Simulation summary

monoclinic HfO2 [P21/c], W on Hf's site, net spin 2 μB at charge -2 and 1 μB at charge -3, in a metastable form at charge -2
functional: HISS
remark: one charge is never the lowest (negative U); the same atoms are lower as another defect; such values missed their lab check
relaxation energy (charge -2, from the geometry of charge -3): 1.51 eV

beta-Si3N4 [No. 176], As_N center, on the N site with 3 Si neighbours at a mean 1.74 Å, net spin 1 μB at charge +1 and 0 μB at charge 0, in a metastable form at charge +1
functional: HISS
remark: one charge is never the lowest (negative U); such values missed their lab check
relaxation energy (charge +1, from the geometry of charge 0): 1.00 eV
Huang Rhys factor (charge +1, from the geometry of charge 0): 20
effective phonon energy (charge +1, along the +1/0 configuration coordinate): 43 meV
relaxation energy (charge 0, from the geometry of charge +1): 1.61 eV
Huang Rhys factor (charge 0, from the geometry of charge +1): 30
effective phonon energy (charge 0, along the +1/0 configuration coordinate): 50 meV

α-quartz SiO2 [No. 154], V_O-S_O, net spin 1 μB at charge -1 and 0 μB at charge -2, in a metastable form at charge -1
functional: DFT (r2SCAN)
remark: the same atoms are lower as another defect; it has rearranged away from the named sites; from an extrapolated curve; such values missed their lab check
relaxation energy (charge -2, from the geometry of charge -1): 2.03 eV

diamond cubic Si [No. 227], V_Si-Te_Si, net spin 1 μB at charge +1 and 2 μB at charge 0
functional: hybrid DFT (HSE06)
remark: the spin is unsure; such values missed their lab check
relaxation energy (charge +1, from the geometry of charge 0): 0.20 eV
Huang Rhys factor (charge +1, from the geometry of charge 0): 15
effective phonon energy (charge +1, along the +1/0 configuration coordinate): 13 meV
relaxation energy (charge 0, from the geometry of charge +1): 0.26 eV
Huang Rhys factor (charge 0, from the geometry of charge +1): 19
effective phonon energy (charge 0, along the +1/0 configuration coordinate): 14 meV

wurtzite GaN [P63mc], Ge on N's site, net spin 1 μB at charge +4 and 2 μB at charge +3, in a metastable form at charge +4
functional: hybrid DFT (HSE06)
remark: it has rearranged away from the named sites; one charge is never the lowest (negative U); the same atoms are lower as another defect; the spin is unsure; a lower electronic state was found; such values missed their lab check
relaxation energy (charge +4, from the geometry of charge +3): 0.82 eV
relaxation energy (charge +3, from the geometry of charge +4): 1.86 eV

4H-SiC, Cl_C center, on the hexagonal site of C, net spin 0 μB at charge +3 and 1 μB at charge +2, in a metastable form at charge +3
functional: DD-r2SCAN
remark: such values missed their lab check
relaxation energy (charge +3, from the geometry of charge +2): 0.70 eV
Huang Rhys factor (charge +3, from the geometry of charge +2): 13
effective phonon energy (charge +3, along the +3/+2 configuration coordinate): 52 meV
relaxation energy (charge +2, from the geometry of charge +3): 0.45 eV
Huang Rhys factor (charge +2, from the geometry of charge +3): 8.1
effective phonon energy (charge +2, along the +3/+2 configuration coordinate): 49 meV